Computed values

| Compound | System | Method | Remark | Nuclear quadrupole coupling constant C_Q of ¹⁷O [MHz] |
|---|---|---|---|---|
| amorphous InGaZnO4 (cooled at 270 K/ps) | O atom (bonded to 1 In and 3 Ga at 1.86 to 2.20 Å), defect-free, quenched sample 2 | HSE06 on r2SCAN geometries | such values missed their lab check; a learned potential made the glass | 2.57 |